Calculated properties

| formula | symmetry | theory | result |
|---|---|---|---|
| ScBe2F7 | Immm | DFT-r2SCAN | average volume per atom 19.1 Å3/atom |
| NbHSe2 | P63/mmc | vdW-DF-cx | E_form -0.79 eV/atom |
| BiCuK2 | Cmcm | HSEsol | calculated band-gap energy 1.32 eV |
| LuTlSCl2 | Pnma | DFT-HSE06 | calculated band-gap energy 3.56 eV |